Simulation summary

Hdmpd adsorbed on Ru(10-15), Hdmpd: 2,4-dimethyl-1,3-pentadiene
functional: RPBE//rev-vdW-DF2
remark: the same calculation in rev-vdW-DF2 missed its lab check
E_ads (negative if bound): -1.56 eV
formation energy relative to CH4(g) and H2(g): 5.69 eV

single Ti adatom on a free-standing pristine hexagonal SiO2 bilayer
functional: rev-vdW-DF2 on r2SCAN+rVV10 geometries
remark: not checked against measurements
penetration barrier through the sheet from the landing site: 0.50 eV

titanium cluster (n = 5) on a bare ZrN(100) substrate, lowest heaped or upright form
functional: r2SCAN+rVV10
r_min(Ti-Ti) within the cluster: 2.45 Å
closest contact with a surface N atom: 1.97 Å
Σq_Bader over the cluster atoms: 1.07 e
Σm_Hirshfeld over the cluster atoms (spin only): 0.3 Bohr magnetons
adhesion energy relative to the free cluster frozen in its supported geometry (positive = bound): 11.74 eV

clean β-Si3N4(0001) surface, etch step *NH + HBr(g) → Br (on 1 Si) + *NH-H (HBr splitting its H-Br bond; once the site has reacted with 1 HBr), 1.50 nm² cell
functional: HSE06-D3(BJ)//r2SCAN+rVV10
remark: the surface is metastable, as it has a lower form
calculated band gap of the thin slab before the reaction step, including surface states: 3.69 eV
position of the slab's highest filled level prior to reaction, with the vacuum level set to zero: -6.71 eV
vacuum-referenced lowest unoccupied eigenvalue of the slab prior to the step: -3.02 eV
calculated band gap of the thin slab at the transition state, including surface states: 3.73 eV
calculated electronic band gap of the product-adsorbed thin slab, with surface states included: 3.50 eV

interstitial H in amorphous In-Ga-Zn oxide (In:Ga:Zn = 1:4:1), charge -1, with H bonded to Ga at 1.57 Å, and 2.34 Å from the nearest O
functional: r2SCAN
remark: a learned potential made the glass; this method's wavenumbers just missed their lab check
highest H vibrational frequency in the harmonic approximation: 1852 cm-1
Bader charge of H: -0.41 e

low-density amorphous InGaZnO4 (4.75 g/cm³), O atom (of a hydroxyl; neighbours Zn at 2.11 Å (which has 4 O), In at 2.24 Å (5 O), Zn at 2.25 Å (4 O); H at 0.975 Å; 0.98 Å from the defect) at interstitial H (charge +1; as a hydroxyl; nearest metals Zn at 2.4 Å, Zn at 2.4 Å, Ga at 2.7 Å, In at 2.9 Å and Zn at 3.4 Å), 1 eV broadening, energy scale calibrated to ZnO's measured peak
functional: r2SCAN with a full core hole
remark: such values missed their lab check; a learned potential made the glass
O K-edge absorption onset at a cross section of 0.25 Mb: 533.25 eV
normalized first moment of the O K-edge XAS spectrum over 528–548 eV: 538.98 eV
O K-edge XAS peak position (1st of 2 peaks): 536.0 eV
O K-edge absorption peak energy (2nd of 2 peaks): 538.7 eV

the gas-phase dissociative ionization e⁻ + WOF4 → WF4 + O⁺ + 2 e⁻
functional: r2SCAN-D4//ωB97X-D3(BJ)
remark: not checked against measurements
thermodynamic threshold energy at 0 K: 21.21 eV

Ba-doped polar orthorhombic ZrO2 (Pca2₁) with Ba on 3.12% of cation sites and charge-compensating vacancies on 1.56% of O sites, (001) film at +3% biaxial strain, one quasi-random Zr31BaO63 cell, uniform polarization reversal with the polar and spacer layers swapping roles
functional: HSE06 on r2SCAN+rVV10 geometries
remark: not checked against measurements; the path passes a structure below both polar states; may be too low, as this method's own top may lie elsewhere
transition-state energy for polarization switching, relative to the initial polar state: 8.3 meV per formula unit

process IrH2Cl(g) + e⁻ → IrHCl(g) + H⁺(g) + 2e⁻
functional: PBE0-D3(BJ)//ωB97X-D3(BJ)
remark: not checked against measurements
thermodynamic threshold energy at 0 K: 16.66 eV

gas-phase dissociative ionization e⁻ + Sn(OMe)3 → Sn(OMe)2 + OCH3⁺ (rearranged) + 2 e⁻
functional: PBE0-D3(BJ)//ωB97X-D3(BJ)
remark: not checked against measurements
thermodynamic threshold energy at 0 K: 8.49 eV

decomposition of surface-bound MoI2 to surface-bound MoI and I on Mo(110) with 6.2 coadsorbed O atoms per nm², 1.12 nm² cell
functional: r2SCAN+rVV10//rev-vdW-DF2
remark: the same calculation in rev-vdW-DF2 missed its lab check on clean surfaces' barriers; the layer rearranges into a higher form than its reference, and a lower one may exist
activation energy from the adsorbed reactant: 0.51 eV
activation energy of the reverse reaction from the separately adsorbed products: 0.13 eV
ΔΔE_TS (covered − clean, each vs. gas phase): 1.33 eV

wurtzite gallium mononitride, complex of a gallium vacancy defect and the hydrogen interstitial (Vac(Ga)–H(i)), charge -2, Cs symmetry, local vibrational mode: the 3rd highest of 4, a bend or wag of H across its bond to N
functional: r2SCAN
fraction of the mode's kinetic energy localized on the defect's H atom: 0.90
modal KE fraction (N neighbour, 1.03 Å from defect H): 0.09
inclination to the c axis of the motion of the hydrogen atom in the defect: 86 °